According to r2SCAN+rVV10, Ge(110), with one H on each top Ge atom, after replacing 6.6 H per nm² by Cl (1.36 nm² cell) (remark: from a provisional projection) has a mean Cl-Ge ICOHP for added Cl bonded to 1 Ge of -6.36 eV and a ⟨ICOBI⟩(Cl–Ge), added Cl, CN_Ge = 1 of 0.89.